Calculated properties

* the reaction CH3CH(CH3)NCHCH3* → CH3CH(CH3)NCCH3* + H* on Si-terminated CoSi2(111): r2SCAN+rVV10//rev-vdW-DF2 (remark: not checked against measurements) ΔE of reaction with adsorbates at infinite separation -0.58 eV
* reconstructed fluorinated rutile TiO2(110) surface bearing both bridging and terminal F, with 7.0 HF adsorbed per nm², A = 1.15 nm² per surface cell: HSE06//r2SCAN+rVV10 (remark: a rebuilt layer, which a real surface needn't reach; sensitive to the slab's thickness) vacuum level offset between the modified and unmodified surfaces (modified minus unmodified), referenced to the bulk-like region of the slab -0.42 eV
* Cu2O(100) slab with 5.6 bridge-bonded OH per nm² (native Cu oxide model), reaction Hf(NMe2)4 → Hf(NMe2)3* + NMe2* (Hf(NMe2)4 = tetrakis(dimethylamido)hafnium) at a full inhibitor layer of aniline (bound by aniline + OH* → C6H6N* + H2O; 4.2 per nm²), slab cell with a surface area of 1.43 nm²: optB88-vdW//r2SCAN+rVV10 (remark: not checked against measurements; from a constrained structure, not a true saddle) ETS relative to the separated reactants 4.61 eV, ETS − EIS, with the adsorbed state as initial state (IS) 5.54 eV
* amorphous In-Zn-O with In:Zn = 1:3, H atom (neighbours Zn at 1.65 Å (which has 3 O); nearest O at 2.73 and 2.78 Å) at an O vacancy holding one H (charge 0; as H on metal; the missing O was bonded to 2 In and 2 Zn; nearest metals Zn at 2.0 Å, In at 2.1 Å, In at 2.4 Å, Zn at 3.0 Å and Zn at 3.1 Å): DFT (r2SCAN) (remark: a learned potential made the glass; this form is never the stable one in HSE06) s contribution to the local spin moment in the PAW sphere 0.029 electrons
* clean (110) surface of tungsten, reaction HfCl4 → HfCl3* + Cl* at a full inhibitor layer of p-toluidine (bound by toluidine → C7H8N* + ½ H2; 2.0 per nm²), slab cell with a surface area of 1.48 nm²: r2SCAN+rVV10 (remark: an unconfirmed saddle) transition-state Bader charge of the reacting W atom 0.18 e, transition-state Bader charge of the reacting Hf atom 2.32 e, transition-state Bader charge of the reacting Cl atom -0.69 e
* the gas-phase dissociative electron attachment e⁻ + AlCl2(NCO) → AlCl2 + NCO⁻: B2GP-PLYP-D3(BJ)//ωB97X-D3(BJ) (remark: not checked against measurements) thermochemical reaction threshold ΔE(0 K) 1.67 eV
* gas-phase dissociation Si(CH2SiMe3)Cl3⁺ → SiCl3 + CH2SiMe3⁺ (rearranged): ωB97M-V//ωB97X-D3(BJ) (remark: not checked against measurements) 0 K dissociation energy 1.03 eV
* β-silicon nitride, Mg–P complex (Mg_{Si}–P_{Si}), charge 0, C1 symmetry, local vibrational mode: the only one, mainly a stretch of N-P: HSE06 at r2SCAN's lattice harmonic wavenumber 1222 cm^-1
* O interstitial in amorphous Ga-Zn-O (Ga:Zn = 2:1), at a site where it rests at charge 0 as a peroxide ion, with O bonded to Ga at 1.89 Å, Ga at 2.00 Å, Zn at 2.45 Å, and O bonded to Zn at 1.97 Å, Ga at 2.07 Å, Fermi level at the conduction band minimum, against ½O2: hybrid DFT (HSE06) (remark: a learned potential made the glass; not checked against measurements, and a related check on crystals missed; a single hole may be bound too weakly; one site in one model) energy required to form the defect in charge state -1 0.19 eV
* gas-phase reaction Al(iPr-amd)I2 → Al(CH3CH(CH3)NC(CH3)NCHCH3)I2 + CH3, iPr-amd: N,N'-diisopropylacetamidinate: a collision-limit estimate on PBE0-D3(BJ) with Lindemann falloff (remark: not checked against measurements) upper-limit log10 k (k in s⁻¹) at 300 °C with 100 Pa of N2 as bath gas -8.4
* amorphous InGaZnO4, Zn atom (with a share of the trapped electrons; neighbours O at 2.01, 2.01 and 2.22 Å; nearest metal Ga at 2.48 Å; 3.75 Å from the defect) at interstitial H (charge -1; as a hydroxyl; nearest metals Ga at 2.4 Å, Ga at 2.5 Å, Zn at 2.8 Å, Ga at 2.9 Å and Ga at 3.1 Å): DFT (r2SCAN) (remark: such values missed their lab check; a learned potential made the glass; metals trap two of the electrons, and in HSE06 such forms are almost never as stable as charge +1) ⁶⁷Zn quadrupole coupling constant (C_Q) 27.1 MHz, asymmetry parameter of the nuclear quadrupole interaction 0.68
* gaseous (1,5-cyclooctadiene)(ethylcyclopentadienyl)iridium (Ir(EtCp)(cod)), Ir atom (bonded to 9 C), isolated molecular species: PBEsol ΔSCF on r2SCAN+rVV10 geometries (remark: its lab check passed, but lacked some of these elements; less sure for a transition metal in a compound) core-level Ir 4f7/2 binding-energy shift (relative to Ir bonded to 6 O in gaseous Ir(acac)3) -0.68 eV